DFT results

## CsK2InBr4 (I4/mmm), at 4 GPa
PET-MAD-S 1.6+D3(BJ) (machine-learned potential) results
mean atomic volume: 32.9 Å3/atom

## Zn2IrMgO6 (#146)
MACE-MPA-0 (machine-learned potential) results
remark: without LO-TO splitting
highest Γ-point phonon frequency: 644 cm-1

## Sn5Ge2Si3 (#160)
DFT (r2SCAN) results
N(E) within ~0.2 eV of E_F: 0.065 states/eV per atom

## InScLi2S4 (#17)
hybrid DFT (HSE06) results
formation energy per atom: -1.41 eV atom⁻¹

## Ni3Au3Co (#44)
DFT (r2SCAN) results
remark: doubtful: it includes the strain energy of another functional's geometry
formation energy per atom: 0.14 eV atom⁻¹

## NbCuSe3 (#148)
MACE-MPA-0 (machine-learned potential) results
wavenumber of the lowest-lying optical phonon at the Brillouin zone centre (negative if imaginary): 18.13 cm-1

## β-lead(II) oxide (#57), -0.8% uniaxial strain along [001]
CAM-B3LYP results
calculated bandgap energy: 5.89 eV
observed: unstrained PbO (orthorhombic, Pbcm): band gap = 2.67 eV (300 K, indirect)

## SnO (tin monoxide) (#29), +1.5% uniaxial strain along [100]
SCAN+rVV10 results
strong-absorption onset (α = 10 μm⁻¹): 2.884 eV
R at 589 nm: 24.21 %
index of refraction n for 589 nm light: 2.938
imaginary part of the refractive index at 589 nm: 0.007
index of refraction n for 193 nm light: 1.528
imaginary part of the refractive index at 193 nm: 1.257
observed: unstrained SnO (P4/nmm): refractive index = 2.78 (at 589 nm)